We ran DFT (r2SCAN) on Bi at the coincidence interface of Cu(111) with Al-terminated wurtzite AlN(0001) (one solute atom per 0.72 nm², matched at 13:9 surface cells, rotated by 13.9°, AlN strained by -2.2% and -2.2%) (remark: not checked against measurements; an idealized interface, with no sites tried inside the AlN) and found that its ΔE_seg for the most stable segregation site, bulk Cu substitutional reference (negative = attractive) is -0.90 eV.